Calculated properties

Task: estimate the DFT (r2SCAN) result for the neutral In vacancy (next to 4 Se) in CuIn$_{5}$S$_{4}$Se$_{4}$ [P-42m, no. 111] (28-atom supercell) (remark: doubtful: the moment doesn't fit the electron count, so bands are partly filled on this k-mesh).
Answer: total magnetization of the cell 2.51 Bohr magnetons and highest spin moment of any atom 0.356 Bohr magnetons